Calculations on Ti2MoGa2 (space group P4/mbm) with PET-OMat-S (machine-learned potential) (remark: without LO-TO splitting) yield a highest Γ-point phonon frequency of 344 cm⁻¹.
Calculations on monoclinic ordered In0.5Al0.5Cl3 (space group C2) with PET-MAD-S 1.6+D3(BJ) (machine-learned potential) (remark: without LO-TO splitting) yield a highest Γ-point phonon frequency of 374 cm⁻¹.
Calculations on orthorhombic titanium silicide (TiSi) (space group Cmmm) with SG4 (remark: without LO-TO splitting) yield a highest Γ-point phonon frequency of 368 cm⁻¹.
With optB88-vdW, we obtain for rock-salt ZrC (space group Fm-3m) (remark: without LO-TO splitting) a highest Γ-point phonon frequency of 421 cm⁻¹. As measured, ZrC (Fm-3m) has a zone-centre TO phonon of 13 THz (zone-centre optical mode, TO and LO not distinguished).
With MACE-MPA-0 (machine-learned potential), we obtain for orthorhombic InSnBi intermetallic (space group Pnma) (remark: without LO-TO splitting) a highest Γ-point phonon frequency of 91 cm⁻¹.
Calculations on tetragonal NbW2Re4 intermetallic (space group I4mm) with PET-OMat-S (machine-learned potential) (remark: without LO-TO splitting) yield a highest Γ-point phonon frequency of 217 cm⁻¹.
Calculations on tetragonal Br5 Cl1 Cs2 Hf1 (space group I4mm) with PET-MAD-S 1.6 (machine-learned potential) (remark: without LO-TO splitting) yield a highest Γ-point phonon frequency of 289 cm⁻¹.
With r²SCAN, we obtain for tetragonal Bi2 Cd1 Ge2 (space group I4/mmm) (remark: without LO-TO splitting) a highest Γ-point phonon frequency of 157 cm⁻¹.
Calculations on trigonal Nb4W5 intermetallic (space group P-3m1) with GGA-PBEsol (remark: without LO-TO splitting) yield a highest Γ-point phonon frequency of 245 cm⁻¹.
With PET-OMAD-S (machine-learned potential), we obtain for tetragonal Pt4AgPdPb2 intermetallic (space group I4/mmm) (remark: without LO-TO splitting) a highest Γ-point phonon frequency of 170 cm⁻¹.
Calculations on WRe4Al (space group F-43m) with MACE-MPA-0 (machine-learned potential) (remark: without LO-TO splitting) yield a highest Γ-point phonon frequency of 253 cm⁻¹.
Calculations on trigonal radium magnesium bismuth hydride (RaMgBiH) (space group P3m1) with PET-MAD-S 1.6 (machine-learned potential) (remark: without LO-TO splitting) yield a highest Γ-point phonon frequency of 1047 cm⁻¹.